DFT results

Li/Ti co-substituted wurtzite GaN with cation-site fractions of 8.33% Li and 16.7% Ti, fully relaxed, single Ga₃₆Ti₈Li₄N₄₈ SQS / r2SCAN (remark: the same calculation in r2SCAN+rVV10 missed its lab check) / optical permittivity perpendicular to c 5.88 / optical permittivity along c 6.07
Be/Si co-substituted wurtzite GaN with cation-site fractions of 4.17% Be and 4.17% Si, fully relaxed, single Ga₄₄Be₂Si₂N₄₈ SQS / LDA (remark: the same calculation in r2SCAN+rVV10 missed its lab check) / optical permittivity perpendicular to c 5.55 / optical permittivity along c 5.73
wurtzite Zn₀.₆₇Mg₀.₃₃O doped with 16.7% Ca on the cation sites, fully relaxed, single Zn₂₄Mg₁₆Ca₈O₄₈ SQS / HSE06 (remark: the same calculation in r2SCAN+rVV10 missed its lab check) / optical permittivity perpendicular to c 3.23 / optical permittivity along c 3.28
Zn/Hf co-substituted wurtzite GaN with cation-site fractions of 8.33% Zn and 8.33% Hf, (0001) epitaxial film, +2% biaxial strain, alloy modeled by one Ga₄₀Zn₄Hf₄N₄₈ SQS / LDA (remark: the same calculation in r2SCAN+rVV10 missed its lab check) / optical permittivity perpendicular to c 6.16 / optical permittivity along c 6.31
w-ZnO with 4.17% Al and 2.08% compensating vacancies on the cation sublattice, fully relaxed, single Zn₄₅Al₂O₄₈ SQS / r2SCAN (remark: the same calculation in r2SCAN+rVV10 missed its lab check) / optical permittivity perpendicular to c 4.17 / optical permittivity along c 4.24
wurtzite Zn0.67Mg0.33O with Se on 4.17% of the anion sites, stress-free, one quasi-random Zn32Mg16O46Se2 cell / LDA (remark: the same calculation in r2SCAN+rVV10 missed its lab check) / optical permittivity perpendicular to c 4.23 / optical permittivity along c 4.33